First-principles data

Formula & Symmetry & Theory & Static relative permittivity \\
\hline
KLaSSe & R3m, No. 160 & DFT (PBEsol) & 12.6 \\
KMgN₃O₆ & R3, No. 146 & DFT (r2SCAN) & 7.0 \\